Calculated properties

[RPBE on rescaled PBEsol geometries] cubic platinum (Pt) in Fm-3m, no. 225, step edge parallel to [010] between (100) terraces, no reconstruction, monolayer-high, from the (301) vicinal surface with 5.9 Å wide terraces (remark: the same calculation in r2SCAN+rVV10 missed its lab check): step formation energy E_step per unit cell along the step = 168 meV, step line energy = 42.1 meV/Å